Calculated properties

PBEsol run on MnCo5 in P-62m (remark: doubtful) finished: formation energy = 0.0 eV/atom
rVV10 run on InSbSe4 in C2/m (remark: doubtful: it includes the strain energy of another functional's geometry) finished: formation energy = -0.2 eV/atom
r2SCAN+D3(BJ) run on ZrTaSi in No. 139 finished: formation energy = -0.8 eV/atom
LDA run on Ni₄Sn₅Ge₃ in No. 215 finished: formation energy = -0.1 eV/atom
HSE06 run on Pt₃Zn in No. 65 finished: formation energy = -0.4 eV/atom
PBEsol run on YCuAl₅ in No. 123 finished: formation energy = -0.3 eV/atom
SevenNet-l3i5 (machine-learned potential) run on MgZn₂O₃ in No. 164 finished: formation energy = -1.8 eV/atom
BEEF-vdW run on YLuH₄S₄Cl₂ in No. 6 finished: formation energy = -1.2 eV/atom
WC run on InCu₂PSe₄ in No. 121 finished: formation energy = -0.1 eV/atom
PBEsol run on Mg2PbSeS2 in C2/m finished: formation energy = -1.1 eV/atom
MS-PBEl run on LaIr₃Ge₂ in No. 191 finished: formation energy = -0.7 eV/atom
r2SCAN run on CuCdGaS₃ in No. 8 finished: formation energy = -0.7 eV/atom
MACE-MPA-0+D3(BJ) (machine-learned potential) run on SrAl₂Te₄ in No. 125 finished: formation energy = -0.8 eV/atom
MACE-MPA-0 (machine-learned potential) run on Sr3PdAl3Ge2 in P-62m finished: formation energy = -0.5 eV/atom
PET-MAD-S 1.6+D3(BJ) (machine-learned potential) run on Cd4HgSTe4 in R3m finished: formation energy = -0.5 eV/atom
r2SCAN-L run on Nb2WMo9 in Immm (remark: doubtful: it includes the strain energy of another functional's geometry) finished: formation energy = -0.1 eV/atom
BEEF-vdW run on Ca₃La₃Rh₃PdPt₂ in No. 5 finished: formation energy = -0.8 eV/atom
PET-MAD-S 1.6 (machine-learned potential) run on WTi₂C₃ in No. 8 finished: formation energy = -0.4 eV/atom
WC run on LiNO₂ in No. 44 (remark: doubtful: it includes the strain energy of another functional's geometry) finished: formation energy = -0.9 eV/atom [measured: LiNO2 (phase not stated): formation enthalpy -372.4 kJ/mol, or -0.9649 eV/atom (298 K)]
RPA@r2SCAN run on CaYNO in No. 123 finished: formation energy = -2.5 eV/atom
LDA run on Zn₅S₄Se in No. 160 finished: formation energy = -0.9 eV/atom
r2SCAN run on NbNi₂ in No. 71 finished: formation energy = -0.2 eV/atom
N12 run on Al₄P₃Sb in No. 121 finished: formation energy = -0.3 eV/atom
PBEsol run on CoV in Pm-3m finished: formation energy = -0.1 eV/atom